crystal  space group  system  functional  result  lab value
Mo3N4  P63/m  -  DFT (r2SCAN)  G 115 GPa; E 294 GPa  -
orthorhombic CoFeSc  Imma  -  DFT (r2SCAN)  degree of current spin polarization (negative when minority-spin dominated) 27 %; lowest intraband plasma frequency over all polarization directions 3.68 eV; ωp (maximum over directions) 4.20 eV; ρ0λ 15.0 10⁻¹⁶ Ω m²; resistivity times electron mean free path along the axis where the product is smallest 12.2 10⁻¹⁶ Ω m²; resistivity times electron mean free path along the axis where the product is largest 17.8 10⁻¹⁶ Ω m²  -
cubic RhMnPo  F-43m  -  DFT (r2SCAN)  volume 20.9 Å³/atom  -
monoclinic Al3Ga4Zn3Ge3N13  P2_1  -  DFT (r2SCAN)  volume 11.1 Å³/atom  -
monoclinic Sr23Si8TeO40  P2  -  DFT (r2SCAN)  density 4.74 g/cm^3; E_hull (compound itself excluded from the hull) 57 meV per atom; E_coh 5.83 eV per atom  -
tetragonal HgLi2GeTe4  I-42m  -  hybrid DFT (HSE06)  calculated E_gap 1.25 eV  -
orthorhombic Al3Ru2Ni  Cmmm  -  DFT (r2SCAN)  √⟨v_F²⟩ 7.36 10⁵ m/s; plasma energy along the a direction 5.57 eV; plasma frequency ωp along b 4.98 eV; intraband plasma frequency for c-axis polarisation 4.14 eV  -
tetragonal LaNa3H2O2  I4/mmm  -  hybrid DFT (HSE06)  volume 14.6 Å³/atom  -
orthorhombic CdK2Te2  Ibam  (130)-oriented surface  r2SCAN+rVV10  specific surface energy 0.29 J/m2  -
wolframite-type MgMoO4  P2/c  -  r2SCAN+rVV10  ΔHf -2.53 eV per atom  MgMoO4 (C2/m): formation enthalpy -1401.2 kJ/mol (298 K)
rhombohedral Sc3CuGeS7  R-3  -  DFT (r2SCAN)  net magnetization 0.00 μB per atom  -
tetragonal Bi8W44Zr8Rb3  P4/mmm  non-spin-polarized  r2SCAN+rVV10  density 12.72 g/cm^3; E_coh 7.03 eV per atom; electronic density of states at the Fermi level N(EF) 0.371 per eV per atom  -
luzonite Ga0.75Al0.25As  P-43m  -  DFT (r2SCAN)  volume 22.8 Å³/atom  -
tetragonal V4N5  I4/m  (130)-oriented surface  DFT (r2SCAN)  work function φ 4.26 eV  -
rhombohedral Sn2Zr3C2  R-3m  -  DFT (r2SCAN)  ΔHf -0.74 eV per atom  -
ScZr3C2NHF  R3m  -  DFT (r2SCAN)  density 5.75 g/cm^3; E_hull (compound itself excluded from the hull) 85 meV per atom; E_coh 6.55 eV per atom; electronic density of states at the Fermi level N(EF) 0.23 per eV per atom  -
RbSc8Cl8  R-3m  -  r2SCAN+rVV10  calculated E_gap 0.00 eV  -
tetragonal Zn2Pd6B  I4/m  neutral Zn-site vacancy (VZn)  DFT (r2SCAN)  change in net magnetic moment per vacancy 0.00 Bohr magnetons  -
monoclinic Pd5B2  C2/c  -  DFT (r2SCAN)  K0 198 GPa  -
trigonal Ga2SbS2  P-3  -  r2SCAN+D4  calculated E_gap 1.20 eV  -
rhombohedral NaCdIn3P6S18  R3  -  hybrid DFT (HSE06)  calculated Eg (with SOC) 2.53 eV  -
HgV2O6  P-1  -  r2SCAN+rVV10  density 5.71 g/cm^3; E_coh 5.15 eV per atom  -
rhombohedral Ga3Li3N4  R3m  -  DFT (r2SCAN)  net magnetization 0.00 μB per atom  -
rhombohedral Pt3Ru  R-3m  -  DFT (LDA)  ΔHf 0.01 eV per atom  -